DFT results

crystal & symmetry & method & result \\
\hline
Na3CrV3S8 & R3m & r2SCAN & mean Bader charge (Na) 0.86 e; mean Bader charge (Cr) 1.39 e; mean Bader charge (V) 1.58 e; mean Bader charge (S) -1.09 e \\
Ba$_6$NiAg & P-31c & r2SCAN & mean Bader charge (Ba) 0.61 e; mean Bader charge (Ni) -1.99 e; mean Bader charge (Ag) -1.66 e \\
La$_5$Sb$_2$As$_2$ & Cmce & r2SCAN+rVV10 & mean Bader charge (La) 1.39 e; mean Bader charge (Sb) -1.72 e; mean Bader charge (As) -1.74 e \\
Sc$_6$GeS$_4$ & Cmcm & r2SCAN & mean Bader charge (Sc) 1.48 e; mean Bader charge (Ge) -2.20 e; mean Bader charge (S) -1.66 e \\
CaMgIn4 & Immm & r2SCAN & mean Bader charge (Ca) 1.36 e; mean Bader charge (Mg) 1.40 e; mean Bader charge (In) -0.69 e \\
Ba$_2$AgAs & Fm-3m & r2SCAN+rVV10 & mean Bader charge (Ba) 1.25 e; mean Bader charge (Ag) -0.82 e; mean Bader charge (As) -1.68 e \\
Mg$_3$Ag$_5$In & P6$_3$/mcm & r2SCAN & mean Bader charge (Mg) 1.57 e; mean Bader charge (Ag) -0.91 e; mean Bader charge (In) -0.16 e \\
C$_{10}$H$_9$Cl$_2$NO$_3$ & P-1 & r2SCAN+rVV10 & mean Bader charge (C) 0.39 e; mean Bader charge (H) 0.19 e; mean Bader charge (O) -1.25 e; mean Bader charge (N) -1.34 e; mean Bader charge (Cl) -0.25 e \\
Nb$_6$NiAs$_2$ & P-62m & r2SCAN & mean Bader charge (Nb) 0.73 e; mean Bader charge (Ni) -1.39 e; mean Bader charge (As) -1.49 e \\
BaY$_2$S$_4$ & Cmcm & r2SCAN+rVV10 & mean Bader charge (Ba) 1.48 e; mean Bader charge (Y) 2.03 e; mean Bader charge (S) -1.39 e \\
Cs$_2$CoPd$_3$F$_{12}$ & P-1 & r2SCAN+U & mean Bader charge (Cs) 0.95 e; mean Bader charge (Co) 1.61 e; mean Bader charge (Pd) 1.51 e; mean Bader charge (F) -0.67 e \\
SrY$_2$PdO$_6$ & P2$_1$/c & r2SCAN & mean Bader charge (Sr) 1.58 e; mean Bader charge (Y) 2.22 e; mean Bader charge (Pd) 1.49 e; mean Bader charge (O) -1.25 e \\
Ba$_2$MgAu$_3$Zn$_4$ & P-4m2 & r2SCAN & mean Bader charge (Ba) 1.27 e; mean Bader charge (Mg) 1.36 e; mean Bader charge (Au) -1.16 e; mean Bader charge (Zn) -0.10 e \\
WCr$_3$ & Fm-3m & r2SCAN & mean Bader charge (W) -0.72 e; mean Bader charge (Cr) 0.24 e \\
Sn$_5$PTe$_4$ & Imm2 & r2SCAN+rVV10 & mean Bader charge (Sn) 0.70 e; mean Bader charge (P) -0.95 e; mean Bader charge (Te) -0.63 e \\
NpHAt$_2$ & R3m & r2SCAN+rVV10 & mean Bader charge (Np) 1.69 e; mean Bader charge (H) -0.62 e; mean Bader charge (At) -0.54 e \\